Relaxed structures from a DFT study of rock-salt MgO with 4 Be for Mg in 16 formula units; one quasi-random cell, (111) film clamped to the lattice of NbN

They can include metastable forms, forms that only their symmetry keeps from distorting, and reference structures, such as a clean host or a free molecule. Many lattices were held, and may come from another functional. Learned potentials proposed many of the starting structures, and made any amorphous part.

A crystal, started in the rock salt structure (4 Be, 12 Mg and 16 O atoms), loosely relaxed in PBEsol while clamped as a (111) film:
32
Lattice="4.7189 3.8398 4.1221 4.5904 4.3018 -4.5671 -4.3836 4.5445 -4.3508" pbc="T T T"
Be -0.155 8.474 -8.253
Be 1.916 7.638 -6.781
O 0.305 7.834 -6.607
Be -0.22 6.073 -6.054
O 2.61 6.401 -6.139
Mg 4.508 9.2 -4.907
O 2.514 9.176 -4.72
O 0.191 5.906 -4.396
Mg 2.241 5.935 -4.312
O 4.728 5.533 -4.184
Mg -2.191 5.795 -4.08
O 2.561 4.061 -3.84
Mg 0.02 4.038 -3.658
O -1.971 3.974 -3.458
Be 2.181 8.822 -3.14
O 5.039 8.889 -3.049
Mg 4.575 7.006 -2.819
O 2.488 7.186 -2.791
Mg 0.169 7.063 -2.695
Mg 2.429 3.518 -1.971
O 2.806 9.901 -1.945
O 0.479 3.74 -1.801
Mg -0.02 1.902 -1.486
Mg 6.875 6.497 -1.003
O 4.863 6.588 -0.974
Mg 2.41 6.645 -0.878
Mg 4.772 4.648 -0.651
O 0.312 6.823 -0.71
O 2.762 4.774 -0.559
O 4.892 4.378 1.297
Mg 2.429 4.456 1.306
O 2.533 2.546 1.673

A crystal, started in the rock salt structure (4 Be, 12 Mg and 16 O atoms), loosely relaxed in PBEsol while clamped as a (111) film:
32
Lattice="4.1478 4.0909 3.9894 4.4001 4.3855 -4.6114 -4.1932 4.4608 -4.3066" pbc="T T T"
O 0.374 8.792 -6.948
O -1.772 6.712 -6.636
Be 1.843 8.208 -6.511
O 2.236 8.703 -5.063
Mg 2.267 10.755 -4.915
O 0.113 6.527 -4.691
Mg 2.399 6.615 -4.619
Mg 0.163 8.726 -4.639
O 2.594 4.419 -4.46
Be 4.046 12.403 -4.403
Mg 4.466 6.61 -2.668
O 0.264 8.671 -2.62
O 4.494 8.808 -2.635
Mg -0.034 6.462 -2.459
O 2.194 6.698 -2.53
O 0.303 4.428 -2.404
Mg 2.295 4.37 -2.348
Mg 0.21 2.312 -2.242
O -1.911 2.391 -2.215
Be 3.767 10.152 -2.206
Be 1.692 8.218 -2.079
O 2.259 8.566 -0.676
O 4.395 6.429 -0.492
O 0.003 6.576 -0.371
Mg 4.31 8.484 -0.449
O 2.274 4.425 -0.286
Mg 2.187 6.508 -0.285
Mg 0.04 4.432 -0.227
Mg 2.054 2.043 -0.113
O 0.06 2.398 -0.133
O 2.138 2.292 1.9
Mg 2.223 4.325 1.868

A crystal, started in the rock salt structure (4 Be, 12 Mg and 16 O atoms), loosely relaxed in PBEsol while clamped as a (111) film:
32
Lattice="4.1174 3.8962 4.2052 4.3899 4.3206 -4.5394 -4.1831 4.5257 -4.3785" pbc="T T T"
O 0.11 8.48 -6.678
Mg 2.302 10.587 -4.762
O 4.307 6.193 -4.633
Mg -1.958 6.368 -4.574
Mg 0.169 8.458 -4.617
Mg 2.176 6.491 -4.38
O -1.78 4.363 -4.263
O 0.159 6.447 -4.294
O 2.328 8.523 -4.308
Be 4.923 11.166 -3.165
Be 2.806 8.963 -2.853
Be -1.517 4.625 -2.745
Mg 4.349 6.012 -2.466
O 4.242 8.262 -2.52
O 2.099 10.351 -2.458
Mg 2.256 4.042 -2.288
O -0.007 4.203 -2.253
O -2.034 6.115 -2.293
O 2.234 6.071 -2.33
Mg 0.176 6.501 -2.244
O 6.452 8.212 -0.46
Mg 4.322 8.29 -0.443
O 4.355 6.083 -0.271
Mg 2.241 6.243 -0.319
O 2.092 3.963 -0.166
Mg 0.006 4.114 -0.189
O 0.061 6.262 -0.083
Mg 4.161 6.016 1.839
O 1.944 6.186 1.838
Mg 1.894 4.105 1.875
O 3.909 3.993 2.149
Be 3.596 4.296 3.662

A crystal, started in the rock salt structure (4 Be, 12 Mg and 16 O atoms), loosely relaxed in PBEsol while clamped as a (111) film:
32
Lattice="4.2498 3.7605 4.3498 4.4341 4.2753 -4.4912 -4.2273 4.5709 -4.4267" pbc="T T T"
Be 0.751 8.191 -8.055
O 2.272 6.42 -6.526
O 0.17 6.444 -4.717
Mg 0.127 8.544 -4.734
Mg 2.365 10.667 -4.572
O 4.432 6.552 -4.477
O 2.192 4.323 -4.423
Mg 2.402 6.429 -4.332
Mg 4.45 8.561 -4.313
O 2.278 8.614 -4.24
O -2.171 4.427 -3.998
Be 1.661 8.997 -2.845
Be -1.578 4.895 -2.61
O 0.171 8.526 -2.559
Mg 4.378 6.246 -2.362
Mg 2.282 4.17 -2.34
O 4.349 4.173 -2.342
O -0.101 4.427 -2.292
O 4.656 8.351 -2.261
O 2.264 6.227 -2.247
O -1.911 6.4 -2.239
Mg -0.127 2.328 -2.088
Mg 0.291 6.543 -2.128
Be 5.008 9.822 -1.817
Mg 2.045 1.993 -0.195
Mg 2.303 6.111 -0.151
O 4.34 6.115 -0.189
O 2.218 4.064 -0.12
Mg 4.425 8.124 -0.13
O 0.159 6.37 -0.036
O 6.183 5.876 2.096
Mg 2.333 3.877 2.201

A crystal, started in the rock salt structure (4 Be, 12 Mg and 16 O atoms), loosely relaxed in PBEsol while clamped as a (111) film:
32
Lattice="4.1752 4.0427 4.0881 4.4092 4.3694 -4.5785 -4.2024 4.4768 -4.3395" pbc="T T T"
O -1.894 6.753 -6.616
O 2.347 8.723 -5.066
Mg 2.226 10.766 -4.91
Mg 0.152 8.709 -4.826
O 0.038 6.563 -4.699
Mg 2.314 6.612 -4.607
Mg 4.433 8.826 -4.575
O 2.372 4.437 -4.478
Be 3.904 3.914 -3.944
O 0.241 8.623 -2.669
Mg 4.393 6.496 -2.599
O 4.14 4.484 -2.53
O 2.042 6.649 -2.472
O 4.444 8.829 -2.542
O -0.034 4.426 -2.356
Mg -0.115 6.545 -2.431
Mg 2.12 4.437 -2.277
O -1.78 2.377 -2.228
Be 3.692 10.167 -2.103
Be 1.637 8.174 -2.031
Be -1.517 3.891 -1.888
O 2.242 8.548 -0.644
O 4.382 6.404 -0.412
Mg 4.304 8.454 -0.429
O -0.083 6.661 -0.272
O 2.114 4.453 -0.222
Mg 2.113 6.528 -0.17
Mg 1.984 2.053 -0.07
O -0.007 2.388 -0.091
Mg 4.437 6.172 1.799
O 2.081 2.291 1.935
Mg 2.183 4.321 1.922

A crystal, started in the rock salt structure (4 Be, 12 Mg and 16 O atoms), loosely relaxed in PBEsol while clamped as a (111) film:
32
Lattice="4.108 4.1119 3.9669 4.3868 4.3925 -4.6189 -4.18 4.4538 -4.2991" pbc="T T T"
Be 0.715 7.25 -7.249
O 2.198 10.747 -6.881
O 0.143 8.581 -6.641
Mg 4.279 8.621 -4.799
O 4.354 10.747 -4.726
Mg 0.14 8.594 -4.553
Mg 2.071 6.474 -4.509
Mg -1.982 6.634 -4.533
O 2.212 8.663 -4.398
O 0.009 6.526 -4.296
O -2.265 4.506 -4.209
Be 2.686 9.159 -2.975
O 6.211 10.664 -2.81
Be -1.852 4.83 -2.667
O 4.083 8.453 -2.605
Mg 6.271 8.567 -2.612
O 2.025 10.607 -2.626
Mg 4.204 6.276 -2.536
Mg 2.279 4.176 -2.444
O 2.12 6.189 -2.392
O -0.352 4.335 -2.289
Mg 0.075 6.564 -2.27
Mg 6.35 6.374 -0.5
O 6.115 8.423 -0.535
Mg 4.104 8.529 -0.534
Mg 2.084 6.251 -0.373
O 4.139 6.301 -0.357
O 2.003 4.164 -0.221
O -0.023 1.978 -0.123
Mg 3.971 6.322 1.705
O 3.993 4.178 2.031
Be 4.541 4.569 3.448

A crystal, started in the rock salt structure (4 Be, 12 Mg and 16 O atoms), loosely relaxed in PBEsol while clamped as a (111) film:
32
Lattice="4.1915 3.6989 4.5263 4.4146 4.2548 -4.4324 -4.2078 4.5915 -4.4855" pbc="T T T"
Be 3.745 4.812 -4.906
O 2.333 8.392 -4.777
Mg 0.079 8.434 -4.676
O 2.217 4.439 -4.51
Mg 2.278 10.494 -4.527
Mg 0.16 4.477 -4.374
Mg 4.412 8.386 -4.363
O 4.274 6.187 -4.33
Mg -2.106 6.434 -4.211
O 0.118 6.528 -4.081
Mg 2.135 6.511 -4.01
Be 4.8 11.082 -2.934
O 2.16 10.234 -2.36
Mg 6.291 8.25 -2.278
O 4.267 8.251 -2.292
O 4.196 3.965 -2.193
O -0.074 4.09 -2.153
Mg 4.335 6.035 -2.18
Mg 2.189 4.027 -2.114
O 2.157 6.041 -2.105
O 6.418 6.131 -2.136
Mg -0.008 6.532 -2.056
Be -1.66 3.871 -1.847
Be 2.884 8.903 -1.823
O 2.447 8.334 -0.41
Mg 2.21 6.297 -0.151
O 2.081 3.939 0.023
O 4.335 5.964 0.021
O 0.004 6.277 0.038
O 1.891 6.345 1.903
Mg 4.378 5.773 2.08
O 3.84 3.972 2.546

A crystal, started in the rock salt structure (4 Be, 12 Mg and 16 O atoms), loosely relaxed in PBEsol while clamped as a (111) film:
32
Lattice="4.2235 3.9549 4.0901 4.4253 4.3401 -4.5778 -4.2185 4.5061 -4.3401" pbc="T T T"
Be 0.633 8.292 -8.246
O -1.919 6.717 -6.643
O 2.356 8.653 -5.027
Mg 0.222 8.643 -4.798
O -0.097 6.502 -4.668
Mg 4.462 8.743 -4.574
O 2.119 4.505 -4.478
Mg 2.372 6.549 -4.528
O 4.312 4.371 -2.572
Mg 4.478 6.411 -2.567
O 0.253 8.532 -2.636
Mg 6.595 8.584 -2.506
O 4.377 8.691 -2.512
Mg 2.271 4.331 -2.415
Mg -0.12 6.446 -2.396
O 2.105 6.594 -2.399
O -0.08 4.365 -2.345
O -1.816 2.332 -2.215
Be 3.708 10.063 -2.109
Be -1.548 3.85 -1.859
Be 1.582 8.065 -1.934
Mg 6.552 6.301 -0.467
O 4.379 6.293 -0.394
O 1.883 8.371 -0.383
Mg 4.337 8.358 -0.375
O 2.171 4.287 -0.259
Mg 2.28 6.272 -0.211
O 0.04 6.5 -0.241
O 0.011 2.355 -0.071
Mg 2.017 2.156 -0.039
Mg 4.469 6.061 1.85
O 2.111 2.244 2.001

A crystal, started in the rock salt structure (4 Be, 12 Mg and 16 O atoms), loosely relaxed in PBEsol while clamped as a (111) film:
32
Lattice="4.0173 4.5621 4.1443 4.3566 4.5425 -4.5597 -4.1497 4.3037 -4.3582" pbc="T T T"
Be -0.55 7.067 -6.344
O 2.783 8.886 -5.383
Mg 2.699 11.164 -5.26
Mg 2.587 6.673 -5.176
O 0.616 6.787 -5.072
Mg 0.836 8.891 -5.008
O -2.981 4.266 -4.274
Be 4.006 4.893 -3.893
O 4.041 6.667 -3.893
Mg 3.925 9.022 -3.714
O 3.77 11.042 -3.645
Mg 0.348 6.623 -3.084
O 0.294 4.546 -2.882
O 0.635 8.838 -2.948
O -1.471 6.838 -2.59
Be -0.94 3.92 -2.189
O 3.717 4.591 -2.222
Mg 3.596 6.686 -1.998
O 3.265 8.667 -1.897
O 1.648 6.679 -1.618
Be 1.667 8.413 -1.639
O 2.077 2.614 -1.487
Mg 1.777 4.584 -1.515
O 6.726 9.164 -0.813
O 4.933 6.711 -0.556
Mg 4.721 8.892 -0.633
Mg 1.613 1.957 0.276
O 1.46 4.758 0.407
Mg 1.296 6.807 0.377
Mg 4.806 6.562 1.376
O 2.858 6.911 1.68
Mg 2.789 4.5 1.77

A crystal, started in the rock salt structure (4 Be, 12 Mg and 16 O atoms), relaxed in PBEsol while clamped as a (111) film:
32
Lattice="4.6246 4.0097 3.893 4.559 4.3584 -4.6435 -4.3522 4.4879 -4.2744" pbc="T T T"
O 2.523 9.973 -6.553
O 0.098 8.174 -6.11
Be 2.886 8.426 -6.149
Mg 4.734 7.915 -4.392
O 2.61 8.191 -4.339
O 4.538 5.925 -4.164
Mg 0.505 8.114 -4.171
Mg 2.448 6.214 -3.882
Mg -1.92 6.114 -3.837
O 0.274 6.238 -3.785
Be 5.208 11.2 -3.404
O 4.815 9.53 -3.16
Be 3.058 9.409 -2.965
O -2.233 2.881 -2.601
Mg 4.77 5.538 -2.252
O 2.372 5.73 -1.994
Mg 0.319 5.877 -1.886
Mg 2.478 3.806 -1.689
O -0.022 3.983 -1.614
O 2.887 8.895 -1.453
O 6.947 8.706 -1.225
Mg 4.884 8.825 -1.233
Mg 6.949 6.799 -0.8
O 4.726 6.865 -0.796
Mg 2.582 7.156 -0.705
O 0.25 7.267 -0.405
O 2.178 3.508 0.193
O 6.744 6.314 1.037
Mg 4.792 6.444 1.148
Mg 2.389 4.884 1.526
O 4.365 4.64 1.717
Be 4.221 4.339 3.319
